Simulation summary

Si(001)-(2×1)-Cl surface, neutral Ge atom on Si's site, 2.36 nm² supercell by ωB97M-V//r2SCAN+rVV10 (remark: r2SCAN+rVV10 missed its lab check) => segregation energy from the ninth atomic layer to the sixth atomic layer (negative if favourable) 0.00 eV
adsorbate-free 2×1-reconstructed Si(001) surface in a 4-dimer simulation cell, neutral Sn atom on Si's site, 1.18 nm² supercell by HSE06-D3(BJ)//r2SCAN+rVV10 (remark: r2SCAN+rVV10 missed its lab check) => segregation energy from the ninth atomic layer to the sixth atomic layer (negative if favourable) -0.02 eV
Br-covered Si(001)-2×1, neutral C atom on Si's site, 2.36 nm² cell by r2SCAN+rVV10 (remark: this method missed its lab check) => segregation energy from the ninth atomic layer to the sixth atomic layer (negative if favourable) -0.03 eV